Simulation summary

Compound & Symmetry & Case & Functional & Remark & Result & experiment \\
\hline
8H-SiC & - & +0.5% uniaxial strain along [1-100] & PET-OMAD-S (machine-learned potential) & - & strain energy per atom 0.374 meV/atom; uniaxial stress σ (positive in tension) 2.244 GPa & - \\
MoNbN$_{2}$ & #156 & - & MACE-MPA-0 (machine-learned potential) & without LO-TO splitting & ω$_{max}$(Γ) 477 cm⁻¹ & - \\
InGaPAs & #160 & on the lattice of InAlPAs & MS2 & doubtful: the gap is so narrow that the bands may be crossed or inverted & calculated direct band gap 0.097 eV & - \\
PtCu3Al4 & P4/mmm & +3% biaxial strain in the (001) plane, other dimensions held & DFT-PBEsol & - & calculated electronic band gap 0.00 eV & - \\
α-Pa & - & - & AM05+SOC & - & calculated electronic band gap 0.00 eV & band gap 0 eV (a metal, no gap) \\
In$_{3}$Al$_{2}$As$_{5}$ & #8 & +0.75% biaxial strain in the (001) plane & DFT-r2SCAN & - & calculated electronic band gap 0.90 eV & - \\
MnFeCo$_{3}$Ni$_{3}$ & #115 & +3.6% biaxial strain in the (001) plane & DFT (LDA) & - & density of states N(E) averaged over approximately E$_{F}$ ± 0.2 eV 1.167 states/eV per atom; spin polarization ratio near the Fermi energy 2.80 %; maximum site-projected spin moment 2.613 Bohr magnetons & - \\
rock-salt ZrN & - & -1.6% uniaxial strain along [110] & DFT-PBEsol & - & crystal density 7.458 g/cm³; average nearest-neighbor distance 2.267 Å; min. N–1NN distance 2.267 Å; maximum distance from N to its first-shell neighbors 2.280 Å; mean ε$_{trans}$ 0.477 % & unstrained ZrN (cubic, Fm-3m): density 7.3 g/cm³ (293 K) \\
SrGeS3 & R32 & - & DFT-PBEsol & - & calculated electronic band gap 0.00 eV & - \\
MgBi$_{2}$TiO$_{6}$ & #148 & -1.5% biaxial strain in the (0001) plane & SevenNet-0+D3(BJ) (machine-learned potential) & - & strain energy per atom 4.767 meV/atom; mean in-plane normal stress in the tension-positive convention -4.239 GPa & - \\
FeB-type TiSi & - & +1% uniaxial strain along [010] & DFT (LDA) & - & average volume per atom 14.2 Å3/atom & - \\
HfZr$_{2}$N$_{3}$ & #164 & - & PBE+rVV10L & doubtful: it includes the strain energy of another functional's geometry & E$_{form}$ -1.87 eV per atom & - \\
Ba$_{2}$CoNiSe$_{4}$ & #99 & - & DFT-PBE & - & density of states N(E) averaged over approximately E$_{F}$ ± 0.2 eV 0.649 states/eV per atom; spin polarization ratio near the Fermi energy -14.65 %; maximum site-projected spin moment 0.583 Bohr magnetons & - \\
LaSrAlTiO$_{6}$ & #216 & - & DFT-PBEsol & - & compression modulus 195 GPa & - \\
CoNiSi$_{4}$ & #12 & +2% biaxial strain in the (001) plane & SevenNet-l3i5 (machine-learned potential) & - & average volume per atom 13.1 Å3/atom & - \\
AuCoPtSn & #216 & - & DFT-PBE & - & crystal density 14.15 g/cm³; average nearest-neighbor distance 2.790 Å; cell length a 6.443 Å; average of the 8 shortest interatomic distances from the Co site 2.790 Å & - \\
CsI$_2$Tl & P$\bar{3}$m1 & - & DFT-PBEsol & - & elastic Debye temperature θ$_{D}$ 89.84 K & - \\
Bi$_{4}$CrCo$_{3}$O$_{12}$ & #146 & - & PBE+U & - & magnetization M 0.15 μ_B/atom & - \\
Au$_{7}$Zn & #10 & -0.75% uniaxial strain along [010] & DFT-PBE & - & density of states N(E) averaged over approximately E$_{F}$ ± 0.2 eV 0.290 states/eV per atom & - \\
CaNb$_{2}$O$_{6}$ & #225 & - & PBE+U & - & calculated direct band gap 1.524 eV & - \\
Eu2MgO3 & Immm & - & DFT-PBEsol & - & density of states N(E) averaged over approximately E$_{F}$ ± 0.2 eV 0.558 states/eV per atom; spin polarization ratio near the Fermi energy 92.11 %; maximum site-projected spin moment 6.590 Bohr magnetons & - \\
HfPtS$_{4}$ & #10 & +1% biaxial strain in the (100) plane & PBE+D3(BJ) & - & maximum distance from S to its first-shell neighbors 2.549 Å; out-of-plane strain ε$_{⊥}$ for the (100) orientation -0.892 % & - \\
VSeTe & P3m1 & on the lattice of MoSeTe & SCAN & - & magnetization M 0.33 μ_B/atom & - \\
CoNi$_{2}$CuAl$_{4}$ & #47 & - & SevenNet-l3i5 (machine-learned potential) & - & E$_{form}$ -0.56 eV per atom & - \\